Crystal	Space group	Case	Theory	Force from third-order IFCs as % of that from second-order IFCs at classical thermal displacements	Four-phonon share of heat-carrying phonon scattering in per cent	Percentage contribution of tunneling to thermal conductivity
Ag3TaTe4	P-43m	at 300 K	r2SCAN+rVV10	21	32	2
Sr2RuNbO6	I4/m	at 300 K	r²SCAN	14	13	10
Li2 N2 Zr1	No. 164	600 K	r²SCAN	18	13	10
barbosalite (Fe₃(PO₄)₂(OH)₂)	-	300 K	r2SCAN+U	15	16	19
Mn1 Na6 Te4	No. 186	300 K	r2SCAN+rVV10	28	18	25
O5 Sb2 Sr2	No. 62	300 K	r²SCAN	18	6	8
O7 V3	No. 15	600 K	r2SCAN+U	21	23	45
B2 Ba1 S4	No. 14	300 K	r²SCAN	15	7	10
C1 Cd1 N2	No. 166	300 K	r²SCAN	17	23	8
Cu1 Gd2 Rb1 S4	No. 63	600 K	r²SCAN	29	20	13
Ag1 F1 Se1 Sr1	No. 129	300 K	r²SCAN	24	22	14
RhRuF6	R-3	at 300 K	r²SCAN	17	9	2
Ag1 Ca1 Se3 Y1	No. 11	300 K	r²SCAN	21	13	18
Ca1 Mo1 O6 Sb1	No. 15	600 K	r2SCAN+U	21	7	31
MgP	P42/mnm	at 600 K	r²SCAN	28	12	3
SrAl2Te4	P4/nbm	at 300 K	r2SCAN+rVV10	18	13	4
Ir5 Sb5 Ta4	No. 82	600 K	r²SCAN	17	5	3
Cl6 Cs2 Re1	No. 225	300 K	r2SCAN+rVV10	22	15	9
Ge3 O8 Si1	No. 154	600 K	r²SCAN	20	33	28
Ga1 O6 Sb1 Ti1	No. 102	300 K	r²SCAN	14	4	4
Cu1 O6 Se2 Sr1	No. 15	300 K	r²SCAN	17	11	10
Ge2 P2 S6	No. 14	600 K	r²SCAN	24	18	25
C1 N2 O2 Yb2	No. 164	300 K	r²SCAN	16	13	3
Al1 Cd1 Sb1 Se1	No. 160	600 K	r2SCAN+rVV10	27	32	2
defect chalcopyrite HgGa₂S₄	No. 82	300 K	r²SCAN	19	16	3
Ir4 Si5	No. 11	600 K	r²SCAN	20	9	8
γ-MnO(OH)	No. 14	600 K	r2SCAN+U	24	13	7
S3 Sc2	No. 164	600 K	r2SCAN+rVV10	26	10	4
Ge1 S4 Sn3	No. 6	300 K	r2SCAN+rVV10	21	9	5
As1 Sb1 Sn1 Zn1	No. 9	300 K	r2SCAN+rVV10	18	10	1
Cd1 Cs1 Se3 Tb1	No. 63	600 K	r2SCAN+rVV10	30	25	16
Ga2 Ge1 N4 Zn1	No. 121	600 K	r²SCAN	20	8	1